Computed values

decomposition of surface-bound BHN(CH₃)₂ to surface-bound BN(CH₃)₂ and hydrogen adatom on Mo(111) | harmonic transition-state theory on RPBE//rev-vdW-DF2 | log10 of the forward rate constant in s⁻¹ (200 °C) 11.5 | log10 of the forward rate constant in s⁻¹ (300 °C) 11.8 | log10 of the forward rate constant in s⁻¹ (400 °C) 12.0 | log10 of the backward rate constant in s⁻¹ (300 °C, per site at unit coverages) 9.6
surface reaction CCH₂CHC* + O* ⟶ CCHCHC* + OH* on the Ru(0001) slab | harmonic transition-state theory on rev-vdW-DF2 (remark: this method missed its lab check on barriers) | log10 of the forward rate constant in s⁻¹ (200 °C, per site at unit coverages) -1.9 | log10 of the forward rate constant in s⁻¹ (300 °C, per site at unit coverages) 0.7 | log10 of the forward rate constant in s⁻¹ (400 °C, per site at unit coverages) 2.6 | log10 of the backward rate constant in s⁻¹ (300 °C, per site at unit coverages) 2.7